According to r2SCAN, YRu₂RhB₂ (Cmmm) has a K_0 of 232 GPa.